rev-vdW-DF2 predicts that a 2-atom Ru cluster on α-cristobalite SiO2(101) with 4.9 F per nm² (unreacted with the surface) (remark: the same calculation in r2SCAN+rVV10 missed its lab check; rests on an intact structure that is metastable against reacting with the surface) has an energy of the heaped or upright form less the flat-lying form of 0.02 eV. DFT (PBEsol) predicts that Sb2/H-Si(111), with one H on every top Si atom (unreacted with the surface) (remark: the same calculation in r2SCAN+rVV10 missed its lab check; rests on an intact structure that is metastable against reacting with the surface) has an energy of the heaped or upright form less the flat-lying form of 0.02 eV. r2SCAN+rVV10 predicts that Rh_5 on TiN(111) whose next N layer is fully replaced by O (unreacted with the surface) (remark: this method missed its lab check; rests on an intact structure that is metastable against reacting with the surface; an idealized termination) has an energy of the heaped or upright form less the flat-lying form of -1.04 eV.